Simulation summary

Formula	Space group	System	Theory	Remark	Result
gas-phase reaction SiH2I2 + H2O → SiHI2(OH) + H2	-	-	transition-state theory on PBE0-D3(BJ)	not checked against measurements; the barrier from the reactants' complex may be much higher	log10 of the rate per molecule in s⁻¹ under 100 Pa of the co-reactant (200 °C) -11.3; log10 of the rate per molecule in s⁻¹ under 100 Pa of the co-reactant (300 °C) -8.9; log10 of the rate per molecule in s⁻¹ under 100 Pa of the co-reactant (400 °C) -7.1
bare NiAl(110)	-	surface Ni atom (bonded to 6 Al and 4 Ni, and to W of the adsorbate; 0.2 Å below the adsorbate-free surface's top heavy atom) beside reacted WCl6 (split into Cl4W (on Al and Ni) and 2 × Cl (on Al and Ni)), coverage 1.08 per nm²	RPBE ΔSCF on r²SCAN+rVV10 geometries	its lab check passed, but had no case like this; other products may be lower	core-level Ni 2p3/2 binding energy (from the Fermi level, calibrated to one measured line) 853.52 eV; core-level Ni 2p3/2 binding-energy shift (relative to the substrate's own line) 0.64 eV
PhSH adsorbed on Mo(110), with half a layer of O in threefold hollows (2×1)	-	0.89 intact molecules per nm²	vdW-DF2	not checked against measurements	adsorption energy (negative if bound) -0.93 eV
an isolated pair of neutral Mn and Zr atoms	-	lowest electronic state found, relative to the separate atoms	scalar-relativistic r²SCAN	not checked against measurements	interaction energy (0.25 Å apart) 10241.9 eV; interaction energy (0.3 Å apart) 6782.1 eV; interaction energy (0.35 Å apart) 4504.2 eV; interaction energy (0.4 Å apart) 3121.9 eV; interaction energy (0.45 Å apart) 2241.9 eV; interaction energy (0.5 Å apart) 1641.2 eV
amorphous In-Ga oxide (In:Ga = 3:1)	-	O atom (bonded to 2 In and 1 Ga; 3.56 Å from the defect) at an O vacancy (charge 0; the missing O was bonded to 2 In and 1 Ga; nearest metals Ga at 1.6 Å, In at 2.0 Å, In at 2.6 Å, In at 2.9 Å and In at 3.7 Å)	LAK on r²SCAN geometries	such values missed their lab check; a learned potential made the glass	quadrupole coupling C_Q of ¹⁷O 5.09 MHz
4H-SiC	P63mc	Cl on C's site, 4H polytype, charge +2, spin 1/2, on the hexagonal site of C, about Cs symmetry, nucleus: Si with 3 C at 1.83 Å, 1 Cl at 2.50 Å and 3 Si at 2.62 to 2.63 Å, with the most spin	HSE06 hybrid DFT	-	net spin on the atom (in its Voronoi cell) 0.316 electrons; net s spin on the atom (in its PAW sphere) 0.016 electrons; net p spin on the atom (in its PAW sphere) 0.135 electrons; net d spin on the atom (in its PAW sphere) 0.013 electrons
splitting of adsorbed RuF into ruthenium and fluorine adatoms on the (0001) face of ruthenium already covered with 3.9 carbon atoms per square nanometer	-	surface cell area 1.02 nm²	rev-vdW-DF2	the search may have missed a lower arrangement of the layer	Ru-F distance in the transition state (breaking bond) 2.58 Å; magnitude of the transition state's imaginary frequency (rigid slab) 104 cm-1; net Bader charge on the adsorbate in the transition state -0.27 e; zero-point correction to the forward barrier -0.03 eV
the reaction cyclo[C(CHCH2)CHCHCHCH]* → cyclo[C(CCH2)CHCHCHCH]* + H* on Ru/Si-terminated CsCl-type RuSi(110)	-	-	RPBE//rev-vdW-DF2	the barrier may be too low, as DFT didn't follow the whole path	activation barrier from the adsorbed reactant 1.46 eV
the gas-phase dissociation SiH2FI → SiH2F + I	-	-	ωB97M-V//ωB97X-D3(BJ)	not checked against measurements	bond dissociation energy at 0 K 3.27 eV
Al,W-codoped polar orthorhombic Hf₀.₅Zr₀.₅O₂ (Pca2₁) with 6.25% Al and 3.12% W on the cation sites	-	zero stress, one Zr₁₅Hf₁₄Al₂WO₆₄ special quasirandom structure (SQS)	r²SCAN+rVV10	not checked against measurements; uncertain, as one strain is very soft	Hill bulk modulus 191 GPa; Hill shear modulus 103 GPa
SrTiO₃ (perovskite, 4 f.u.) with Al-for-Ti substitution (×2) and O vacancy (×1)	-	zero-stress geometry in P4/mmm, lowest-energy atomic arrangement found, axes chosen so that a_pc ≤ b_pc ≤ c_pc	PBEsol on r²SCAN+rVV10 geometries	not checked against measurements	mean Born effective charge of Ti along a 5.45 e; mean Born effective charge of Ti along b 5.45 e; mean Born effective charge of Ti along c 7.09 e; mean Born effective charge of O along a -2.61 e; mean Born effective charge of O along b -2.61 e; mean Born effective charge of O along c -2.67 e
CH₃NCH on W(110)	-	-	RPBE//rev-vdW-DF2	the same calculation in rev-vdW-DF2 missed its lab check	formation energy (against CH4(g), NH3(g) and H2(g)) 1.49 eV
Ga3≡N• dangling bond near the Si₃N₄/GaN(11̄00) interface	-	1.0 Å into the GaN from interface 2, total charge 0, reaction: N• + H2 → N-H + H	r²SCAN+rVV10	one path at one site in one model; the start was held apart, and is no minimum; a doubtful saddle; no saddle lies above both ends; more than one step, with one saddle converged; not checked against measurements	forward barrier 0.00 eV
an adlayer of atomic Si on Co(0001)	-	0.85 nm² cell	r²SCAN+rVV10//rev-vdW-DF2	not checked against measurements; at best metastable in rev-vdW-DF2; its magnetic state may differ from rev-vdW-DF2's	mean formation energy per adsorbate (16.5 per nm², against SiH4(g) and H2(g)) -0.50 eV
aqueous cleavage of the Si-O bond of Si(OH)3-OAs(OH)2 (a cluster model of arsenic-doped oxide) by water (helped by H3PO4)	-	3 additional explicit water molecules, 1 M etchant, associative pathway, not the lowest path found	ωB97M-V/SMD//B3LYP-D4	this method missed its lab check	Gibbs energy barrier at 25 °C (largest rise from the reactants or any minimum reached first) 78.4 kJ/mol
diamond cubic Si	Fd-3m	Ni on Si's site, in its lowest form at each charge	r2SCAN meta-GGA	the spin is unsure	lowest principal value of the elastic dipole (positive if it expands the crystal) (charge -1, Fermi level at the valence band top) -11.3 eV; middle principal value of the elastic dipole (positive if it expands the crystal) (charge -1, Fermi level at the valence band top) -5.4 eV; highest principal value of the elastic dipole (positive if it expands the crystal) (charge -1, Fermi level at the valence band top) 2.4 eV
amorphous In-Zn oxide (In:Zn = 1:2)	-	Zn atom (bonded to 5 O at 1.96 to 2.34 Å), defect-free, quenched sample 2	r²SCAN with semicore states	such values missed their lab check; a learned potential made the glass	quadrupole coupling C_Q of ⁶⁷Zn -18.0 MHz
one Au atom on a free-standing 1H-MoSe₂ sheet with a MoSe3 vacancy complex cut from the top side, three Se neighbours of the missing Mo being absent	-	binding site reached from above the sheet	r²SCAN+rVV10	this method missed its lab check	height above the sheet's mid-plane 1.40 Å
alpha-Al2O3	R-3c	C on O's site next to a vacancy of O, charge -1, spin 1/2, about C1 symmetry, nucleus: C with 4 Al at 1.85 to 1.91 Å, part of the defect, 4.03 Å from the atom with the most spin	r²SCAN on HSE06 geometries	-	net spin on the atom (in its Voronoi cell) 0.200 electrons
surface reaction AlFI₃_ads → AlFI₂_ads + I_ads on IrAl(110), Al/Ir termination	-	-	harmonic transition-state theory on rev-vdW-DF2	this method missed its lab check on barriers; a bond is so stretched that an adsorbate may be little more than its pieces; the saddle has no imaginary mode on a rigid slab; the barrier may be too low, as DFT didn't follow the whole path	log10 of the forward rate constant in s⁻¹ (200 °C) 11.9; log10 of the forward rate constant in s⁻¹ (300 °C) 12.0; log10 of the forward rate constant in s⁻¹ (400 °C) 12.0
dissociative attachment process e + IrFCl → Cl + IrF⁻ in the gas phase	-	-	CCSD(T)//ωB97X-D3(BJ)	not checked against measurements	thermochemical threshold energy at 0 K 2.21 eV
InGaZnO₄ in a low-density amorphous state at 5.24 g/cm³	-	O atom (bonded to 2 Ga and 1 Zn; 3.39 Å from the defect) at interstitial H (charge +1; as a hydroxyl; nearest metals Ga at 2.4 Å, Ga at 2.5 Å, Zn at 2.9 Å, Zn at 3.1 Å and Ga at 3.2 Å)	HSE06 on r²SCAN geometries	such values missed their lab check; a learned potential made the glass	quadrupole coupling C_Q of ¹⁷O 4.44 MHz
β-Si₃N₄(0001) terminated with 6.0 NH₂ and 6.0 NH groups per nm²	-	reaction N-Hf(NMe2)3* + NH3 → N-Hf(NH2)(NMe2)2* + HNMe2 (co-reactant's ligand exchange; following N-H* + Hf(NMe2)4 → N-Hf(NMe2)3* + HNMe2; the grafted Hf is bonded to one NH and one NH2 of the surface), 1.50 nm² surface cell	RPBE//r²SCAN+rVV10	not checked against measurements	adsorption energy before reaction (negative if bound) -0.30 eV; reaction energy (from the separated reactants to the separated products) -0.51 eV; reaction energy (from the separated reactants to the separated products, at the best site found) -0.38 eV; reaction energy (from the separated reactants to the adsorbed products, before desorption) 0.14 eV; desorption energy of the gaseous product -0.65 eV
reaction 2 AlH3(N(CH3)3)(g) + Rh(CH2CHCH2)(CO)2(g) → RhAl(s) + AlH2(CH2CHCH2)(g) + 2 N(CH3)3(g) + 2 CO(g) + 2 H2(g)	-	-	ωB97M-V with measured sublimation enthalpies and rev-vdW-DF2's formation energy of the solid	this method missed its lab check	reaction enthalpy at 298 K -1.10 eV
amorphous SiO₂ with 4.1 OH/nm²	-	reaction O-H* + HfCp2Me2 → O-Hf(C5H5)2Me* + CH4 (HfCp2Me2 = bis(cyclopentadienyl)dimethylhafnium) at a full inhibitor layer of (dimethylamino)trimethylsilane (bound by SiMe3(NMe2) + H* → SiC3H9* + C2H7N; 2.8 per nm²), less one molecule per cell,, 1.45 nm² supercell	optB88-vdW//r²SCAN+rVV10	not checked against measurements; one patch of a glass that a learned potential made; the slab has a lower form	transition-state energy (relative to the separated reactants) 0.07 eV; activation barrier (from the adsorbed state) 1.10 eV; shift of the transition-state energy by the inhibitor (inhibited less uninhibited surface, each at its best site) 1.12 eV; reaction energy (from the separated reactants to the adsorbed products) -1.94 eV; reaction energy (from the separated reactants to the separated products) -1.82 eV
Nb/N co-substituted tetragonal HfO₂ of space group P42/nmc, with Nb on 3.12% of cation sites and N on 1.56% of anion sites	-	zero stress, one Hf₃₁NbO₆₃N special quasirandom structure (SQS)	r²SCAN+rVV10	-	effective coordination number of N 2.6; mean bond length of N 2.014 Å
ion-pair dissociation of gaseous N(OH) into N⁺ and OH⁻ by electron impact	-	-	ωB97M-V//ωB97X-D3(BJ)	not checked against measurements	thermochemical threshold energy at 0 K 15.96 eV
N on Se's site in free-standing monolayer WSe2 (2H) under 2% biaxial compression	-	-	HSE06 hybrid DFT	such sites, shapes and spins missed their lab check	net spin moment (charge +1) 0.0 μB; distance from the N atom to its nearest neighbour, W (charge +1) 1.96 Å; Bader charge of the N atom (charge +1) -1.26 e; net spin moment (charge 0) 1 μB; distance from the N atom to its nearest neighbour, W (charge 0) 1.99 Å; Bader charge of the N atom (charge 0) -1.26 e
polar Pca2₁ HfO₂ containing Mg on 3.12% of cation sites together with compensating O-site vacancies on 1.56% of O sites	-	(111) film, +2% biaxial strain, Hf₃₁MgO₆₃ SQS cell, homogeneous polarization switching via Pbcm with O crossing the cation planes	HSE06 on r²SCAN+rVV10 geometries	not checked against measurements	switching barrier 193.4 meV per formula unit
YNiSi	Pnma, #62	r²SCAN geometry, b < a < c setting	r²SCAN + Boltzmann transport with a constant mean free path	not checked against measurements	transverse orbital magnetoresistance Δρ/ρ (averaged over three axes, with field times mean free path at 100 T nm) 2.3 %; transverse orbital magnetoresistance Δρ/ρ (averaged over three axes, with field times mean free path at 1000 T nm) 49 %; longitudinal orbital magnetoresistance Δρ/ρ (averaged over three axes, with field times mean free path at 100 T nm) 1.3 %; longitudinal orbital magnetoresistance Δρ/ρ (averaged over three axes, with field times mean free path at 1000 T nm) 23 %
TiN(100) (bare) versus OH-terminated a-SiO₂ at 4.1 per nm²	-	initial uptake of bis(ethylbenzene)molybdenum after the inhibitor (dimethylamino)trimethylsilane (100 Pa; a layer with a one-molecule gap in each cell wherever it stays), under 10 Pa of precursor	transition-state theory on optB88-vdW//r²SCAN+rVV10 (no better than guessing on published processes)	r2SCAN+rVV10 missed its lab check on sticking probabilities; first steps on ideal surfaces, not a film's selectivity; one patch of a glass that a learned potential made; the limits are for a further step that takes 1 s or no time; the slab has a lower form; this approach missed its lab check on selectivity; uptake on SiO2 is rough; uptake on TiN(100) may be too high	lower limit of log10 of the uptake rate on TiN(100) over that on SiO2 (150 °C) 18.6; upper limit of log10 of the uptake rate on TiN(100) over that on SiO2 (150 °C) 22.2
monoclinic HfO2(001) between TaN(001) electrodes	-	model's 20 O atoms bonded to two Hf and one Ta in the monoclinic HfO2(001) in a stack	PBEsol on r²SCAN geometries	atoms' shifts narrowly missed their lab check; one small model of the interface; the stack has a lower, rebuilt form; the shift's zero is unsure by a few tenths of an eV	mean initial-state O 1s binding-energy shift (relative to the mean line 3 to 5.5 Å from the metal in the monoclinic HfO2(001)) -0.22 eV; lowest initial-state O 1s binding-energy shift (relative to the mean line 3 to 5.5 Å from the metal in the monoclinic HfO2(001)) -0.57 eV; highest initial-state O 1s binding-energy shift (relative to the mean line 3 to 5.5 Å from the metal in the monoclinic HfO2(001)) 0.10 eV